With LAK on r²SCAN geometries, we obtain for an In atom (bonded to 5 O; 3.93 Å from the defect) at an O vacancy (charge +2; the missing O was bonded to 1 Ga and 3 Zn; nearest metals Ga at 1.8 Å, Zn at 2.0 Å, Zn at 2.2 Å, Zn at 2.7 Å and In at 3.6 Å) in amorphous In-Ga-Zn oxide (In:Ga:Zn = 2:1:2) (remark: such values missed their lab check, which had only other elements; a learned potential made the glass) a C_Q(¹¹⁵In) of 112 MHz.

Calculations on the removal of one surface atom as SiF(g) on initially bare Si0.5Ge0.5(100), with buckled dimers (p(2×2)), after adsorbing 3.3 HF per nm² (1.23 nm² supercell) with r²SCAN+rVV10 (remark: not checked against measurements; an upper bound; one random arrangement of the alloy) yield a minimum removal energy over the sites sampled, any ligands coming from the surface of 5.71 eV.

With rev-vdW-DF2 on r²SCAN+rVV10 geometries, we obtain for the reaction Si-O + H2O → Si-OH + H-O of one molecule with one Si-O bond in glassy HfSiO₄ (single site picked for low TS energy, d(Si–O) = 1.59 Å, attacked Si coordination 4 O, leaving O coordination 1 Si + 1 Hf, ∠Si–O–Hf = 117°) (remark: barely checked against measurements; a learned potential made the glass; other bonds change too; probably about 0.2 eV too low, to judge by coupled cluster on molecules; the search is unsure in glasses with a metal; the attacked bond doesn't fully break) a barrier height ΔE‡ relative to the infinitely separated molecule and glass of -0.18 eV.

Calculations on lanthanum-site titanium in hexagonal La₂O₃ (most stable configuration of each charge state) with HSE06 (remark: the supercell may bias an open shell's anisotropy; not checked against measurements) yield a lowest eigenvalue of the elastic dipole tensor in charge state 0 (positive for lattice expansion) of -7.1 eV, an intermediate principal elastic dipole component, charge 0 (sign convention: positive = expansive) of -6.3 eV and a highest principal component of the elastic dipole tensor, P_max (charge state 0, positive for expansion of the host) of 0.4 eV.

With r2SCAN, we obtain for an O atom (neighbours Ga at 1.83 Å (which has 4 O), Ga at 1.91 Å (5 O), In at 2.07 Å (6 O)) in amorphous In-Ga-Zn-O (In:Ga:Zn = 2:1:1) (sample 6, generated by quenching, no defect introduced) (remark: not checked against measurements; a learned potential made the glass) an O 1s binding energy shift in the initial-state approximation, relative to the O mean in the pristine film of 0.29 eV.

With r²SCAN+SOC + Boltzmann transport, we obtain for B2 BeRh (remark: the same calculation in r2SCAN missed its lab check) a λ_mfp at 295 K, from ρλ/ρ_e-ph of 8.37 nm and a current-weighted electron MFP at 295 K of 9.14 nm.

Calculations on the loss of one Cl atom from adsorbed SiCl₃ to the Cu(111) surface, leaving SiCl₂* and Cl* with optB88-vdW//rev-vdW-DF2 (remark: not checked against measurements) yield a surface reaction energy ΔE, each adsorbate in its own cell of 0.01 eV.

Calculations on an O atom (bonded to 1 In, 1 Ga and 1 Zn; 3.23 Å from the defect) at interstitial H (charge +1; as a hydroxyl; nearest metals Ga at 2.5 Å, Zn at 2.5 Å, Zn at 2.7 Å, Ga at 2.8 Å and Ga at 3.0 Å) in non-crystalline InGaZnO₄ with LAK on r²SCAN geometries (remark: such values missed their lab check; a learned potential made the glass; includes a lasting rearrangement of the glass) yield a ¹⁷O quadrupole coupling C_Q (eQV_zz/h) of -3.06 MHz.

With r2SCAN, we obtain for zirconium-site aluminum next to interstitial hydrogen in monoclinic ordered Hf₀.₅Zr₀.₅O₂ [Pc] (polar orthorhombic phase, Hf and Zr in alternate (001) planes, charge -2, C1 symmetry, atom: the defect's H, with 1 Hf, 5 O and 2 Zr as neighbours) an Einstein frequency along the stiffest axis (all other atoms fixed) of 1512 cm-1, a single-atom vibrational frequency along the axis of intermediate stiffness with all other atoms frozen of 1127 cm-1 and a ν̃_E (softest axis, all other atoms fixed) of 1080 cm-1.

With transition-state theory on ωB97M-V//r²SCAN+rVV10, we obtain for the reaction [C2H5O]* + HfCl4 → Cl* + [C2H5O]HfCl3 at a full inhibitor layer of ethanol (bound by EtOH + OH* → C2H5O* + H2O; 4.5 per nm²), less one molecule per cell, on hydroxylated monoclinic ZrO2(-111), with 4.5 bridging OH per nm² (1.33 nm² cell, gas at 10 Pa) (remark: not checked against measurements; no saddle was found; the products lie above the transition state; with estimated vibrations) a log10 of the site-normalized net reaction rate in s⁻¹ at 150 °C, with competing channels neglected of -16.0, a log10 of the site-normalized net reaction rate in s⁻¹ at 250 °C, with competing channels neglected of -9.3 and a log10 of the site-normalized net reaction rate in s⁻¹ at 350 °C, with competing channels neglected of -4.7.

Calculations on an In atom (bonded to 5 O; 2.56 Å from the defect) at an O vacancy holding one H (charge +1; as H on metal; the missing O was bonded to 2 In and 2 Ga; nearest metals In at 2.0 Å, Ga at 2.3 Å, In at 2.3 Å, Ga at 2.4 Å and In at 2.9 Å) in amorphous In-Ga-Zn-O (In:Ga:Zn = 3:2:1) with r2SCAN (remark: not checked against measurements; a learned potential made the glass; without the cell's charged background, about 0.2 eV higher per unit of positive charge; with the core hole its sign may differ) yield an In 1s binding energy shift in the initial-state approximation, relative to the In mean in the pristine film of 0.28 eV and a defect-induced initial-state shift in the In 1s binding energy of the same atom of -0.02 eV.

Calculations on Cl segregant at the Ta-terminated Mo(110)/WC-type TaN(0001) coincidence interface (Γ = 1/1.05 atoms/nm², 15:14 interface supercell, twisted by 0.4°, TaN lattice strained 1.4% and -0.7%) with r2SCAN (remark: not checked against measurements; an idealized interface, with no sites tried inside the TaN) yield a minimum segregation energy over all sites, relative to a substitutional site in bulk Mo (negative if bound) of -0.66 eV.

Calculations on the band of the Si-H stretch of SiH2 bonded to Ge and Si (2 modes per cell) at the reacting site after the step Si2H6(g) → Si2H5* + H* (at two bonded surface atoms (bare Ge and bare Ge)) on (110)-oriented silicon with hydrogen surface termination outside the reaction site (1.3 nm² surface cell) with rev-vdW-DF2 (remark: the product may have lower forms) yield a mean harmonic wavenumber weighted by IR intensity of 2100 cm-1.

With HSE06+rVV10 on r²SCAN+rVV10 geometries, we obtain for a lone Mn atom on a free-standing graphene sheet with a 555777-type double vacancy (remark: not checked against measurements; a lower path may be missing; assumes that the spin changes freely) an E_b for penetration through the sheet, from the landing site of 4.07 eV.

With rev-vdW-DF2, we obtain for CHOH adsorbed on Si/Ti-terminated Ti5Si3(0001) (remark: the program warned about an electronic state) a closest C(ads)–Ti(surf) contact of 2.10 Å, a closest H(ads)–Ti(surf) contact of 2.06 Å, a closest O(ads)–Ti(surf) contact of 2.10 Å, a length of the C–H bond in the adsorbed state of 1.14 Å, a length of the C–O bond in the adsorbed state of 1.50 Å and a length of the O–H bond in the adsorbed state of 0.98 Å.

With r2SCAN, we obtain for Sᵢ migration in cubic AlNi [Pm3̄m] (highest saddle point along the three-dimensional migration path, S adjacent to 2 Ni and 3 Al) a ħω of S (softer of two modes perpendicular to the path, fixed host) of 55 meV and a higher vibrational energy ħω of S perpendicular to the migration path (host atoms fixed) of 56 meV.

Calculations on P on O's site in monoclinic HfO2 [P21/c] (on the O site with 3 Hf neighbours at a mean 2.08 Å, net spin 1 μB at charge 0 and 0 μB at charge -1) with HISS (remark: one charge is never the lowest (negative U); such values missed their lab check) yield a vertical emission energy for radiative electron capture at charge state 0 of 1.66 eV and a vertical optical ionization energy, electron to the conduction band, initial charge state -1 of 3.68 eV.

With ωB97X-D3(BJ), we obtain for gaseous BeO⁻ (doublet, anion of: beryllium monoxide) a Be Hirshfeld charge of -0.25 e, an O Hirshfeld charge of -0.75 e, an unpaired spin population on beryllium from Hirshfeld analysis of 1.00 and an unpaired spin population on oxygen from Hirshfeld analysis of 0.00.

With rev-vdW-DF2//r²SCAN+rVV10, we obtain for the etch step (*CH2)2(*O)SiF + HCl(g) → (*CH2)2SiClF + *OH (HCl breaking the Si-O back bond; CH2 in place of two of the site's O neighbours) on α-cristobalite SiO₂ cut along the (101) plane and hydroxylated to 4.9 Q³ Si–OH groups per nm² (cell area 1.63 nm²) (remark: not checked against measurements) a reactant adsorption energy (negative if bound) of -0.49 eV and an energy of reaction (infinitely separated reactants to product) of 0.45 eV.

With ωB97M-V//ωB97X-D3(BJ), we obtain for gaseous Ge(OAc) (name: (acetato)germanium) (remark: not checked against measurements) an adiabatic EA with rearrangement of the anion of 0.67 eV.

Calculations on the reaction Mn* + 2 Cl* + TMEDA(g) → Mn vacancy + MnCl2(TMEDA)(g) (TMEDA = tetramethylethylenediamine) at a top Mn atom (originally bonded to 5 Cl) on (101̄4) MnCl₂ (1.58 nm² supercell) with RPBE//r²SCAN+rVV10 (remark: not checked against measurements) yield a ΔE_rxn per atom removed (overall reaction) of -0.16 eV.

Calculations on the reaction Cl* + H* → HCl(g) (recombinative desorption) at neighbouring atoms of two dimers in one row (Si-Cl and Si-H) on H/Si(001)-(2×1) (H on the remaining sites, one Sb at the other end of the first atom's dimer) (hydrogen-free antimony atom, 2.36 nm² lateral cell) with r²SCAN+rVV10 (remark: not checked against measurements) yield a ΔE_rxn (separated products) of 3.19 eV.

With r²SCAN on r²SCAN+rVV10 geometries, we obtain for an O atom (in C2H5O3Zn; bonded to 2 O) of the adsorbed product of the step O-ZnEt* + O3 → O-Zn(CH2CH2-OOOH)* (earlier: ZnEt2 binds at O-H and loses Et as C2H6) on hydroxylated wurtzite ZnO(0001), with 5.6 bridging OH per nm² (coverage 0.92 per nm²) (remark: the slab has an unscreened polarization field; the product may have lower forms) a ground-state Bader charge of O of -0.15 e.

With HISS, we obtain for interstitial O in amorphous In-Zn oxide (In:Zn = 2:1) (at a site where it rests at charge 0 as a peroxide ion, with O bonded to In at 2.22 Å, In at 2.25 Å, and O bonded to In at 2.22 Å, In at 2.31 Å, Zn at 2.40 Å, Fermi level at the conduction band minimum, against ½O2) (remark: a learned potential made the glass; not checked against measurements, and a related check on crystals missed; one site in one model) a defect formation energy E^f[X^q] for q = 0 of 0.63 eV and a defect formation energy E^f[X^q] for q = -2 of -1.54 eV.